Pt$_3$P$_4$ (#1) by r2SCAN+rVV10 → heat of formation -0.66 eV per atom
TaFe$_7$C (#65) by DFT-r2SCAN → heat of formation 0.05 eV per atom
Mg2Cr5C3 (R-3m) by DFT-r2SCAN → heat of formation 0.08 eV per atom
CrIr$_2$ (#139) by DFT-r2SCAN → heat of formation -0.18 eV per atom